PBEsol run on CeCu2In [Fm-3m], (110) surface, 7.0 Å film finished: vacuum work function = 3.24 eV